First-principles data

formula  space group  system  theory  remark  result
pristine (001) facet of m-HfO2  -  B atom (bonded to 4 H and B; 1.5 Å above the adsorbate-free surface's top heavy atom) of intact adsorbed B2H6, areal coverage of 0.95 per square nanometer  r²SCAN+rVV10  the surface is metastable, as it has a lower form; at best metastable, as a reacted form is lower; a bond of the surface opens  shortest bond length B-H 1.18 Å; longest bond length B-H 1.31 Å; bond length B-B 1.70 Å
gas-phase protolysis Ta((CH3)3CN)(N(CH3)2)3 + CH3OH → Ta((CH3)3CN)(N(CH3)2)2(CH3O) + HN(CH3)2  -  -  transition-state theory with Eckart tunneling on PBE0-D3(BJ)//ωB97X-D3(BJ)  the same calculation in ωB97M-V missed its lab check on rates; overstated, as the saddle lies below the reactants  log10 of the rate constant in cm³ molecule⁻¹ s⁻¹ (100 °C, high-pressure limit) -12.1; log10 of the rate constant in cm³ molecule⁻¹ s⁻¹ (200 °C, high-pressure limit) -12.7; log10 of the rate constant in cm³ molecule⁻¹ s⁻¹ (300 °C, high-pressure limit) -13.0; log10 of the rate constant in cm³ molecule⁻¹ s⁻¹ (400 °C, high-pressure limit) -13.2
Ge(100)-(2×1), with one H on each dimer atom  -  etch step (*Ge)2(*GeH)Ge• + CCl4(g) → (*Ge)2(*GeH)GeCl + CCl3(g) (the dangling bond taking Cl from CCl4), 1.28 nm² cell  rev-vdW-DF2//r²SCAN+rVV10  r2SCAN+rVV10 missed its lab check on barriers; semilocal DFT tends to lower or remove radicals' barriers  activation barrier (from the adsorbed state) 0.00 eV; transition-state energy (relative to the separated reactants) -0.32 eV; reverse barrier (from the adsorbed products) 0.64 eV; overall barrier (largest rise from any state to a later one, desorption included) 0.23 eV
single Pt atom adsorbed on the Mo(110) surface at a biaxial tensile strain of 3%  -  -  transition-state theory on PBEsol with r²SCAN+rVV10's prefactor  not checked against measurements  rate per path of hopping in the easiest direction (25 °C) 230 s⁻¹; rate per path of hopping in the easiest direction (100 °C) 19000 s⁻¹; rate per path of hopping in the easiest direction (250 °C) 3.1e+06 s⁻¹; rate per path of hopping in the easiest direction (400 °C) 5.1e+07 s⁻¹
rutile tin(IV) oxide  P42/mnm  Pt_Sn, total spin moment of 1 μB in the +1 charge state and 0 μB in the 0 charge state  HSE06  -  transition level above valence band (+1/0) 0.82 eV; transition level below conduction band (+1/0) 2.04 eV
3/4-ML F-covered AlN(0001) (ML = one F per top Al) after uptake of 8.0 HF per nm²  -  A = 1.00 nm² per surface cell  r²SCAN+rVV10  a rebuilt layer, which a real surface needn't reach; the polar slab has an unscreened field  mean length of the intact back bonds to Al before the modification (surface N bonded to 1 H of the added atoms) 1.886 Å
Pca2₁ Hf0.25Zr0.75O2 with 3.12% Ca on cation sites, compensated by vacancies on 1.56% of O sites  -  0 GPa, one Zr24Hf7CaO63 quasirandom supercell, spatially uniform +P to −P switching, cross-plane oxygen motion through Pbcm  LDA  the same calculation in r2SCAN+rVV10 missed its lab check; real films switch at far lower fields  intrinsic coercive field from the path's steepest slope (forward) 16.1 MV/cm; intrinsic coercive field from the path's steepest slope (backward) 16.2 MV/cm
interstitial H in amorphous In-W-O with an In/W atomic ratio of 5/1  -  model 1 (165 atoms/cell)  DD-PBE0  a learned potential made the glass; the activation energy is too high, to judge by measurements on In-Ga-Zn oxides  long-range migration barrier from the deepest site (charge +1) 1.40 eV